the cubic pyrochlore Ca2Ta2O7(100)/monoclinic BiVO4(010) interface was studied in r²SCAN+rVV10 with HSE06 band edges, where its valence band offset Ev(Ca2Ta2O7) − Ev(BiVO4) equals 0.141 eV and its conduction band offset Ec(Ca2Ta2O7) − Ec(BiVO4) equals 0.714 eV.
a tetragonal Zn3P2(001)/orthorhombic perovskite BaTiO3(100) junction was studied in r²SCAN+rVV10, where its interface separation energy equals 0.947 J/m², its minimum distance across the interface d_min equals 1.94 Å and its interface dipole barrier equals 2.37 eV.
Within r²SCAN+rVV10, P42/mnm ZnF2(101) on P63/mmc WS2(0001) is found to have an interface separation energy of 0.338 J/m², a minimum distance across the interface d_min of 2.86 Å and an interface dipole barrier of 0.444 eV.
Within r²SCAN+rVV10 with HSE06 band edges, an orthorhombic CuTe(001) contact on monoclinic Te2O5(100) (remark: this method failed a lab check: a barrier's change between two metals on one substrate) is found to have an n-type Schottky barrier height of 1.76 eV and a p-type Schottky barrier height of 1.57 eV.
the rhombohedral KTbS2(10-14)/hexagonal MoSe2(0001) interface was studied in r²SCAN+rVV10 with HSE06 band edges (remark: 4f levels left out), where its valence band offset Ev(KTbS2) − Ev(MoSe2) equals -0.193 eV and its conduction band offset Ec(KTbS2) − Ec(MoSe2) equals 1.55 eV.
Within r²SCAN+rVV10, a hexagonal CaIn2P2(0001)/hexagonal MoTe2(0001) junction is found to have an interface separation energy of 0.753 J/m², a minimum distance across the interface d_min of 3.02 Å and an interface dipole barrier of -0.00946 eV.
Within r²SCAN+rVV10, a fcc Ni(100)/tetragonal Zr3GeO8(001) junction is found to have a minimum distance across the interface d_min of 1.96 Å and an interface dipole barrier of 0.633 eV.
an orthorhombic Sr2Ge(100)/loellingite FeAs2(010) junction was studied in r²SCAN+rVV10, where its interface separation energy equals 1.40 J/m², its minimum distance across the interface d_min equals 2.61 Å and its interface dipole barrier equals -2.72 eV.